Simulation summary

| Formula | Symmetry | System | Functional | Remark | Result |
|---|---|---|---|---|---|
| a-Ga-Zn-O (cation ratio Ga:Zn = 5:1) | - | O atom (of those within 4 Å) whose 1s level changes most at an O vacancy holding one H (charge -1; with two electrons trapped on metals) | HSE06 on r2SCAN geometries | such values missed their lab check; a learned potential made the glass; some sites include a lasting rearrangement of the glass | absolute value of C_Q(¹⁷O), averaged over 27 sites 5.04 MHz; minimum absolute nuclear quadrupole coupling constant C_Q of oxygen-17 among 27 sites 2.14 MHz; maximum absolute nuclear quadrupole coupling constant C_Q of oxygen-17 among 27 sites 7.00 MHz; 1σ dispersion in the magnitude of C_Q (e²qQ/h) for ¹⁷O over 27 sites 1.14 MHz; ¹⁷O quadrupole coupling constant magnitude C_Q averaged over the 4 sites where the ¹⁷O bonds to 2 Ga 6.31 MHz; ¹⁷O C_Q magnitude (mean of the 4 sites with 2 Ga and 1 Zn neighbors) 4.94 MHz |
| non-crystalline GeSe | - | reaction Ge-Ge + CH3OH → Ge-OCH3 + H-Ge of one molecule with one Ge-Ge bond, for the bond with the lowest-energy transition state found | rev-vdW-DF2 on r2SCAN+rVV10 geometries | barely checked against measurements; a learned potential made the glass; probably about 0.2 eV too low, to judge by coupled cluster on molecules; a higher saddle may lie on the way | reaction barrier measured from the molecule's most stable state beside the bond 0.67 eV |
| diamond cubic silicon | Fd-3m, no. 227 | Pt-Se pair (Pt_Si–Se_Si), charge 0, spin 1, about C3v symmetry, nucleus: Si with 4 Si at 2.36 Å, 7.7 Å from the atom with the most spin, mean of 6 alike | r2SCAN on HSE06 geometries | the ground state is unsure; sensitive to the k-mesh | integrated spin magnetization in the atom's Voronoi volume 0.014 electrons |
| cubic silver | Fm-3m, no. 225 | freestanding 1.19 nm (111) film, 5 atomic planes, ordered array of 6.9 O adatoms per nm² on the upper surface | r²SCAN | magnetic here, unlike the bulk, perhaps spuriously | separation of atomic planes 1 and 2 from the top after relaxation 2.370 Å; separation of atomic planes 2 and 3 from the top after relaxation 2.363 Å; separation of atomic planes 3 and 4 from the top after relaxation 2.369 Å |
| polar o-Hf0.25Zr0.75O2 with 12.5% of the cations replaced by Ga and 3.12% of the O sites left vacant as compensation | - | zero stress, single Zr21Hf7Ga4O62 SQS, single domain, axis 1 ∥ long axis, axis 3 ∥ P (fluorite reference) | r²SCAN | not checked against measurements; the polar phase is strongly distorted | thin-film piezoelectric coefficient d33,f along c, substrate-clamped -3.70 pm/V |
| B diffusion along the bcc-Mo Σ13 (510)[001] symmetrical tilt grain boundary | - | - | r²SCAN | this method missed its lab check | B_i migration barrier, [001] direction 2.80 eV; B_i migration barrier, [1-50] direction 3.85 eV |
| monoclinic hafnium oxide | P2_1/c, no. 14 | S-vacancy pair (S_O–V_O), charge +1, spin 1/2, on the O site with 3 Hf at a mean 2.08 Å and the O site with 3 Hf at a mean 2.08 Å, about C1 symmetry, nucleus: S with 4 Hf at 2.37 to 2.94 Å, part of the defect, 3.82 Å from the atom with the most spin | DD-PBE0 on HSE06 geometries | the isotropic part lacks core polarization | isotropic ³³S hyperfine constant 34.5 MHz; uniaxial hyperfine constant (A∥ − a)/2 of sulfur-33 3.03 MHz |
| perovskite SrHfO3 with 1 Ge for Hf in 8 formula units | - | stress-free, space group R-3 | r2SCAN+rVV10 | not checked against measurements; functionals give different space groups | effective coordination number (ECN) of hafnium 6; maximum Hf displacement from the ideal position 0.00 Å; mean bond distance around Ge 1.936 Å; minimum bond length around Ge 1.936 Å; effective coordination number (ECN) of germanium 6; maximum Ge displacement from the ideal position 0.00 Å |
| additional O atom in a-W2C | - | before zero-point correction, for one supercell, atom in its lowest-energy position 2.08 Å, 2.14 Å, 2.14 Å and 2.15 Å from four nearby W atoms | PBEsol on rescaled r2SCAN geometries | not checked against measurements; a learned potential made the glass | solution energy per atom at the most stable site relative to triplet O2 gas -2.47 eV |
| low quartz (silica) | - | oxygen divacancy (V_O–V_O), total magnetic moment 1 μB for q = +1 and 0 μB for q = 0, metastable configuration at q = +1 | DD-r2SCAN | one charge is never the lowest (negative U); such values missed their lab check | reorganisation energy λ for q = +1, starting at the q = 0 equilibrium geometry 1.99 eV; Huang–Rhys S of the final charge state +1 after a vertical transition at the geometry of charge state 0 43; energy of the effective phonon mode at charge +1, 1D configuration coordinate for the +1/0 transition 41 meV; reorganisation energy λ for q = 0, starting at the q = +1 equilibrium geometry 2.43 eV; Huang–Rhys S of the final charge state 0 after a vertical transition at the geometry of charge state +1 38; energy of the effective phonon mode at charge 0, 1D configuration coordinate for the +1/0 transition 59 meV |
| monoclinic zirconia | P2_1/c, no. 14 | F-Si pair (F_O–Si_Zr), charge 0, spin 1/2, on the O site with 4 Zr at a mean 2.21 Å, about C1 symmetry, nucleus: O with 1 Si at 1.66 Å and 2 Zr at 2.13 to 2.22 Å, 1.66 Å from the atom with the most spin | HSE06 | this charge is never the stable one | ¹⁷O hyperfine coupling (A_xx + A_yy + A_zz)/3 -62.0 MHz; anisotropic part b of the ¹⁷O hyperfine interaction (A∥ = a_iso + 2b) -8.70 MHz; ¹⁷O quadrupolar coupling constant C_Q -3.21 MHz; quadrupolar asymmetry parameter η_Q 0.53; integrated spin magnetization in the atom's Voronoi volume 0.053 electrons; l = 0 projected spin population in the atom's PAW sphere 0.007 electrons |
| MgZnO2 in space group Pmc2₁ doped to 1.3×10²¹ cm⁻³ with F on the O sublattice (3.12% of sites) | - | ordered alloy, periodic array of neutral dopants, site beside 2 Mg and 2 Zn, at the undoped r2SCAN lattice, site symmetry m, no spin-orbit coupling | TASK on r2SCAN geometries | not checked against measurements; another form is close in energy, and other methods may prefer it | VBM shift upon doping, with host-core alignment -0.035 eV; spectral weight retained by the valence band edge 90 %; F-projected weight of the valence-band edge 0.0 %; doping-induced conduction band edge shift (aligned at the host cores) -0.177 eV; spectral weight retained by the conduction band edge 99 %; F-projected weight of the conduction-band edge 1.0 % |